ordered Mo₀.₅W₀.₅CrNi (space group No. 51), (2,2) superlattice by AM05 → DOS within ~0.4 eV of E_F 1.131 states/eV per atom
CaCoAuSiGe (space group No. 115), (4,4) superlattice by PBEsol → DOS within ~0.4 eV of E_F 0.575 states/eV per atom, spin polarization near E_F -16.18 %, maximum local spin moment 1.114 μ_B